Simulation summary

formula; space group; system; theory; remark; result
Na3Li3TePo2; Imm2; +2.25% uniaxial strain along [001]; DFT (PBEsol); -; low-frequency dielectric constant 9.4
AgNi2Zn; #123; P = 6 GPa; DFT (PBEsol); without LO-TO splitting; top zone-centre optical mode 275 1/cm
AlB2-type B2V; -; -; OFR2; -; "near-Fermi-level density of states (DOS, window half-width ≈ 0.4 eV) 0.389 states/eV per atom; orientationally averaged unscreened plasma frequency 6.032 eV; intraband plasma frequency ωp (E ∥ ab) 5.703 eV; Drude plasma energy ħω_p along the c axis 6.640 eV; product of resistivity and electron mean free path, averaged over directions 7.233 10⁻¹⁶ Ω m²; ρλ figure of merit for basal-plane transport 7.869 10⁻¹⁶ Ω m²"
Cd3Si2Sn2Sr2Zn; #5; cell parameters taken from Sr2ZnCd3Ge2Si2; DFT (PBEsol); -; near-Fermi-level density of states (DOS, window half-width ≈ 0.2 eV) 0.244 states/eV per atom
In2Se4Sr; #97; -; PET-OMat-S (machine-learned potential); -; lowest Γ-point phonon frequency excluding acoustic modes (imaginary reported as negative) 39.38 1/cm
Rb2LiAlH6; P-3m1; -; DFT (PBEsol); -; K0 20 GPa
Ba2O6SeSr; #225; -; AM05; -; volume per atom 14.8 Å³/atom
S6TaTiZr; #156; -; DFT (PBEsol); -; near-Fermi-level density of states (DOS, window half-width ≈ 0.2 eV) 0.347 states/eV per atom
CdMg2O3; #164; P = 4 GPa; DFT (PBEsol); -; volume per atom 10.3 Å³/atom
MoNb3W4; #8; +1.5% isotropic strain within the (001) plane; HSE06 hybrid DFT; -; volume per atom 16.6 Å³/atom
A15 IrMo3; -; under uniaxial strain of +2% in the [111] direction; r2SCAN meta-GGA; without LO-TO splitting; top zone-centre optical mode 264 1/cm
Al2Au3In; #123; -; r2SCAN meta-GGA; -; product of resistivity and electron mean free path along the c direction 10.19 10⁻¹⁶ Ω m²